Computed values

## amorphous Al2SiO5, one He atom, at one cell's bottleneck, in a ring of 3 Al, 3 Si and 6 O atoms, centred 1.71 Å from the nearest atom of the undisturbed glass, closest contact He to O 2.24 Å
rev-vdW-DF2 on r²SCAN+rVV10 geometries results
remark: not checked against measurements; a learned potential made the glass
activation energy of permeability (peak of the lowest-barrier path across the glass, gas-phase reference): 0.74 eV
diffusion barrier (highest point on the lowest-barrier path through the glass, relative to the lowest-energy site): 0.70 eV

## densified a-SiO2, one Xe atom
r²SCAN on r²SCAN+rVV10 geometries results
remark: not checked against measurements; the glass is a bond-switching model
activation energy for permeation, from the gas phase to the top of the easiest path through the glass (median of 5 cells): 4.95 eV
median Ea for diffusion (highest transition state on the easiest route through the glass vs. the most stable site, n = 5 cells): 3.91 eV

## a-C:H with 36 at.% H (modeled as C96H54), one H2O molecule, in the bottleneck ring (21 C) of one supercell, centered 1.31 Å from the nearest atom of the undistorted network, nearest contact 1.73 Å (H–C)
r²SCAN+rVV10 results
remark: not checked against measurements; the glass is a bond-switching model; for the intact gas, which may also react with the glass
activation energy of permeability (peak of the lowest-barrier path across the glass, gas-phase reference): 0.85 eV
diffusion barrier (highest point on the lowest-barrier path through the glass, relative to the lowest-energy site): 1.40 eV
ZPE correction to the permeation barrier: 0.08 eV

## non-crystalline InGaZnO4, one He atom, at one cell's bottleneck, in a ring of 1 Ga, 1 In, 2 Zn and 4 O atoms, centred 1.58 Å from the nearest atom of the undisturbed glass, closest contact He to Zn 1.85 Å
r²SCAN+rVV10 results
remark: not checked against measurements; a learned potential made the glass
activation energy of permeability (peak of the lowest-barrier path across the glass, gas-phase reference): 1.59 eV
diffusion barrier (highest point on the lowest-barrier path through the glass, relative to the lowest-energy site): 1.34 eV
ZPE correction to the permeation barrier: 0.08 eV

## non-crystalline silicon oxycarbide containing 9 atom % C but no H (simulation cell Si42C10O64), one HCl molecule, diffusion bottleneck of a single cell, in an Si9O9 ring, centered 2.43 Å from the closest atom of the guest-free glass, closest contact d(H–O) = 2.16 Å
PBE0-D3(BJ) on r²SCAN+rVV10 geometries results
remark: not checked against measurements; the glass is a bond-switching model; for the intact gas, which may also react with the glass; the top is approximate, as no saddle converged
activation energy of permeability (peak of the lowest-barrier path across the glass, gas-phase reference): 0.56 eV
diffusion barrier (highest point on the lowest-barrier path through the glass, relative to the lowest-energy site): 1.10 eV

## non-crystalline Al2O3, one H2 molecule, diffusion bottleneck of a single cell, in an Al5O5 ring, centered 1.77 Å from the closest atom of the guest-free glass, closest contact d(H–O) = 1.76 Å
rev-vdW-DF2 on r²SCAN+rVV10 geometries results
remark: not checked against measurements; a learned potential made the glass
activation energy of permeability (peak of the lowest-barrier path across the glass, gas-phase reference): 1.61 eV
diffusion barrier (highest point on the lowest-barrier path through the glass, relative to the lowest-energy site): 1.59 eV

## borosilicate glass with four B to 15 Si (modelled as Si30B8O72), one Ar atom, at one cell's bottleneck, in a ring of 8 Si and 8 O atoms, centred 2.04 Å from the nearest atom of the undisturbed glass, closest contact Ar to O 2.73 Å
rev-vdW-DF2 on r²SCAN+rVV10 geometries results
remark: not checked against measurements; the glass is a bond-switching model
activation energy of permeability (peak of the lowest-barrier path across the glass, gas-phase reference): 1.04 eV
diffusion barrier (highest point on the lowest-barrier path through the glass, relative to the lowest-energy site): 1.29 eV

## amorphous organosilicate dielectric (SiCOH) averaging 0.67 methyl groups per silicon atom (simulated as Si27C18O45H54), one Cl2 molecule, single-cell bottleneck, center-to-nearest-atom distance 1.96 Å in the pristine glass, closest approach 2.62 Å between Cl and H
r²SCAN+rVV10 results
remark: not checked against measurements; the glass is a bond-switching model; for the intact gas, which may also react with the glass; a lower path may be missing
activation energy of permeability (peak of the lowest-barrier path across the glass, gas-phase reference): 0.11 eV
diffusion barrier (highest point on the lowest-barrier path through the glass, relative to the lowest-energy site): 0.60 eV
ZPE correction to the permeation barrier: 0.03 eV

## hydrogenated amorphous silicon carbonitride (SiCN:H) with 39% H (modelled as Si36N22C28H54), one CO2 molecule, at one cell's bottleneck, centred 1.9 Å from the nearest atom of the undisturbed glass, closest contact C to H 2.02 Å
PBE0-D3(BJ) on r²SCAN+rVV10 geometries results
remark: not checked against measurements; the glass is a bond-switching model; for the intact gas, which may also react with the glass
activation energy of permeability (peak of the lowest-barrier path across the glass, gas-phase reference): 0.18 eV
diffusion barrier (highest point on the lowest-barrier path through the glass, relative to the lowest-energy site): 0.49 eV

## hydrogenated amorphous Si network (H12Si108) in which 10% of the atoms are H, one N2 molecule, site: one cell's bottleneck, ring: 16 Si, center to nearest atom of undisturbed glass: 1.34 Å, shortest contact: N–H 2.07 Å
rev-vdW-DF2 on r²SCAN+rVV10 geometries results
remark: not checked against measurements; a learned potential made the glass; for the intact gas, which may also react with the glass
activation energy of permeability (peak of the lowest-barrier path across the glass, gas-phase reference): 1.67 eV
diffusion barrier (highest point on the lowest-barrier path through the glass, relative to the lowest-energy site): 1.51 eV

## hydrogenated amorphous silicon-carbon alloy (a-SiC:H) with 42 at.% H (model composition Si40C44H60), one H2 molecule, at the bottleneck of one simulation cell, centered 1.23 Å from the nearest atom of the unperturbed glass, shortest guest–host contact H···H 1.76 Å
r²SCAN on r²SCAN+rVV10 geometries results
remark: not checked against measurements; the glass is a bond-switching model
activation energy of permeability (peak of the lowest-barrier path across the glass, gas-phase reference): 0.44 eV
diffusion barrier (highest point on the lowest-barrier path through the glass, relative to the lowest-energy site): 0.46 eV

## Si30C10O55H30 supercell representing OSG (SiCOH) with 1 terminal methyl per 3 Si, one CO molecule, bottleneck aperture in one simulation box, ringed by 12 Si and 12 O atoms, centered 1.68 Å from the closest atom of the empty glass, 2.33 Å O-to-H closest contact
rev-vdW-DF2 on r²SCAN+rVV10 geometries results
remark: not checked against measurements; the glass is a bond-switching model
activation energy of permeability (peak of the lowest-barrier path across the glass, gas-phase reference): 0.35 eV
diffusion barrier (highest point on the lowest-barrier path through the glass, relative to the lowest-energy site): 0.57 eV

## SiBCN (amorphous, 8 at% H, model formula Si28B24N54C8H10), one Ar atom, site: bottleneck of one cell, ring atoms: 5 Si, 4 B, 1 C, 8 N, center to nearest atom of undisturbed glass: 1.71 Å, closest contact: Ar–H 1.91 Å
PBE0-D3(BJ) on r²SCAN+rVV10 geometries results
remark: not checked against measurements; the glass is a bond-switching model
activation energy of permeability (peak of the lowest-barrier path across the glass, gas-phase reference): 0.66 eV
diffusion barrier (highest point on the lowest-barrier path through the glass, relative to the lowest-energy site): 0.93 eV

## phosphosilicate glass with one P to eight Si (modelled as Si32P4O74), one CO molecule, at one cell's bottleneck, in a ring of 9 Si, 1 P and 10 O atoms, centred 2.13 Å from the nearest atom of the undisturbed glass, closest contact C to O 2.47 Å
rev-vdW-DF2 on r²SCAN+rVV10 geometries results
remark: not checked against measurements; the glass is a bond-switching model
activation energy of permeability (peak of the lowest-barrier path across the glass, gas-phase reference): 0.90 eV
diffusion barrier (highest point on the lowest-barrier path through the glass, relative to the lowest-energy site): 1.08 eV

## organosilicate glass (SiCOH) with CH3/Si = 1 (Si22C22O33H66 model), one H2 molecule, at the bottleneck of one simulation cell, centered 1.32 Å from the nearest atom of the unperturbed glass, shortest guest–host contact H···H 2.02 Å
r²SCAN on r²SCAN+rVV10 geometries results
remark: not checked against measurements; the glass is a bond-switching model
activation energy of permeability (peak of the lowest-barrier path across the glass, gas-phase reference): 0.37 eV
diffusion barrier (highest point on the lowest-barrier path through the glass, relative to the lowest-energy site): 0.37 eV

## SiOCN (amorphous, 11 at% H, model formula Si40O40N18C10H14), one Xe atom, site: bottleneck of one cell, ring atoms: 9 Si, 2 C, 4 N, 3 O, center to nearest atom of undisturbed glass: 1.67 Å, closest contact: Xe–H 2.48 Å
PBE0-D3(BJ) on r²SCAN+rVV10 geometries results
remark: not checked against measurements; the glass is a bond-switching model
activation energy of permeability (peak of the lowest-barrier path across the glass, gas-phase reference): 2.31 eV
diffusion barrier (highest point on the lowest-barrier path through the glass, relative to the lowest-energy site): 2.76 eV

## amorphous silicon oxyfluoride (SiOF) whose F atomic fraction is 7% (represented by Si36F8O68), one NH3 molecule, at the migration bottleneck of one model cell, inside a ring containing 10 Si and 10 O, centre 1.72 Å from the nearest atom of the guest-free glass, minimum guest–host distance 2.00 Å (N–Si)
r²SCAN on r²SCAN+rVV10 geometries results
remark: not checked against measurements; the glass is a bond-switching model
activation energy of permeability (peak of the lowest-barrier path across the glass, gas-phase reference): 0.46 eV
diffusion barrier (highest point on the lowest-barrier path through the glass, relative to the lowest-energy site): 0.71 eV

## organosilicate glass (SiCOH) with 25% of its bridges as Si-CH2-Si (Si32C16O48H32 model), one Ar atom
PBE0-D3(BJ) on r²SCAN+rVV10 geometries results
remark: not checked against measurements; the glass is a bond-switching model
activation energy for permeation, from the gas phase to the top of the easiest path through the glass (median of 5 cells): 0.69 eV
median Ea for diffusion (highest transition state on the easiest route through the glass vs. the most stable site, n = 5 cells): 0.90 eV

## non-crystalline ZrO2, one Ar atom, diffusion bottleneck of a single cell, in an Zr5O5 ring, centered 1.75 Å from the closest atom of the guest-free glass, closest contact d(Ar–O) = 2.45 Å
r²SCAN+rVV10 results
remark: not checked against measurements; a learned potential made the glass; bonds of the glass change; a lower path may be missing
activation energy of permeability (peak of the lowest-barrier path across the glass, gas-phase reference): 5.27 eV
diffusion barrier (highest point on the lowest-barrier path through the glass, relative to the lowest-energy site): 3.96 eV
ZPE correction to the permeation barrier: 0.04 eV

## non-crystalline AlN, one Ne atom, at the migration bottleneck of one model cell, inside a ring containing 4 Al and 4 N, centre 1.24 Å from the nearest atom of the guest-free glass, minimum guest–host distance 1.94 Å (Ne–Al)
r²SCAN+rVV10 results
remark: not checked against measurements; a learned potential made the glass; bonds of the glass change
activation energy of permeability (peak of the lowest-barrier path across the glass, gas-phase reference): 4.07 eV
diffusion barrier (highest point on the lowest-barrier path through the glass, relative to the lowest-energy site): 3.68 eV
ZPE correction to the permeation barrier: 0.05 eV

## non-crystalline HfSiO4, one H2 molecule
r²SCAN on r²SCAN+rVV10 geometries results
remark: not checked against measurements; a learned potential made the glass; in some cells the top is approximate, as no saddle converged
activation energy for permeation, from the gas phase to the top of the easiest path through the glass (median of 5 cells): 0.67 eV
median Ea for diffusion (highest transition state on the easiest route through the glass vs. the most stable site, n = 5 cells): 0.73 eV

## amorphous Ta2O5, one H2 molecule
r²SCAN+rVV10 results
remark: not checked against measurements; a learned potential made the glass; in some cells a lower path may be missing, or the top is approximate, as no saddle converged
activation energy for permeation, from the gas phase to the top of the easiest path through the glass (median of 5 cells): 1.06 eV
median ZPE-corrected permeation barrier over 5 cells, from the free gas to the highest point of the easiest path through the amorphous network: 1.24 eV
median Ea for diffusion (highest transition state on the easiest route through the glass vs. the most stable site, n = 5 cells): 1.16 eV
ZPE-corrected diffusion barrier (highest point on the lowest-barrier path through the glass, relative to the most stable site, median of 5 cells): 1.25 eV

## amorphous SiCN:H dielectric whose H atomic fraction is 21% (represented by Si46N32C26H28), one NH3 molecule
rev-vdW-DF2 on r²SCAN+rVV10 geometries results
remark: not checked against measurements; the glass is a bond-switching model; for the intact gas, which may also react with the glass; in some cells one of the path's saddles is unconfirmed, so the barrier may be too low, or a lower path may be missing, or counted from a lower form of the glass
activation energy for permeation, from the gas phase to the top of the easiest path through the glass (median of 5 cells): 2.02 eV
median Ea for diffusion (highest transition state on the easiest route through the glass vs. the most stable site, n = 5 cells): 2.46 eV

## a-SiN:H with 20 at.% H (Si44N62H26 model), one CH4 molecule, diffusion bottleneck of a single cell, in an Si6N6 ring, centered 0.89 Å from the closest atom of the guest-free glass, closest contact d(H–N) = 1.86 Å
rev-vdW-DF2 on r²SCAN+rVV10 geometries results
remark: not checked against measurements; the glass is a bond-switching model
activation energy of permeability (peak of the lowest-barrier path across the glass, gas-phase reference): 4.58 eV
diffusion barrier (highest point on the lowest-barrier path through the glass, relative to the lowest-energy site): 5.02 eV

## non-crystalline Ga2O3, one He atom, diffusion bottleneck of a single cell, in an Ga4O4 ring, centered 1.59 Å from the closest atom of the guest-free glass, closest contact d(He–O) = 2.06 Å
PBE0-D3(BJ) on r²SCAN+rVV10 geometries results
remark: not checked against measurements; a learned potential made the glass
activation energy of permeability (peak of the lowest-barrier path across the glass, gas-phase reference): 1.46 eV
diffusion barrier (highest point on the lowest-barrier path through the glass, relative to the lowest-energy site): 1.38 eV

## non-crystalline sp² BN, one Kr atom, at the migration bottleneck of one model cell, inside a ring containing 6 B and 6 N, centre 1.77 Å from the nearest atom of the guest-free glass, minimum guest–host distance 2.45 Å (Kr–B)
rev-vdW-DF2 on r²SCAN+rVV10 geometries results
remark: not checked against measurements; the glass is a bond-switching model
activation energy of permeability (peak of the lowest-barrier path across the glass, gas-phase reference): 5.69 eV
diffusion barrier (highest point on the lowest-barrier path through the glass, relative to the lowest-energy site): 6.09 eV

## non-crystalline Si3N4, one Ar atom, at the migration bottleneck of one model cell, inside a ring containing 5 Si and 5 N, centre 2.03 Å from the nearest atom of the guest-free glass, minimum guest–host distance 2.40 Å (Ar–Si)
PBE0-D3(BJ) on r²SCAN+rVV10 geometries results
remark: not checked against measurements; a learned potential made the glass; bonds of the glass change
activation energy of permeability (peak of the lowest-barrier path across the glass, gas-phase reference): 6.53 eV
diffusion barrier (highest point on the lowest-barrier path through the glass, relative to the lowest-energy site): 5.66 eV

## a-SiO2 (1 OH per 6 Si, Si36O75H6 supercell), one Xe atom
r²SCAN+rVV10 results
remark: not checked against measurements; the glass is a bond-switching model
activation energy for permeation, from the gas phase to the top of the easiest path through the glass (median of 5 cells): 1.79 eV
median ZPE-corrected permeation barrier over 5 cells, from the free gas to the highest point of the easiest path through the amorphous network: 1.81 eV
median Ea for diffusion (highest transition state on the easiest route through the glass vs. the most stable site, n = 5 cells): 2.21 eV
ZPE-corrected diffusion barrier (highest point on the lowest-barrier path through the glass, relative to the most stable site, median of 5 cells): 2.21 eV

## non-crystalline Si2N2O, one Kr atom, in one cell's bottleneck window, ringed by 5 Si, 4 N and 1 O, centered 2.04 Å from the nearest glass atom before guest insertion, minimum Kr–Si separation 2.46 Å
PBE0-D3(BJ) on r²SCAN+rVV10 geometries results
remark: not checked against measurements; a learned potential made the glass
activation energy of permeability (peak of the lowest-barrier path across the glass, gas-phase reference): 6.35 eV
diffusion barrier (highest point on the lowest-barrier path through the glass, relative to the lowest-energy site): 5.44 eV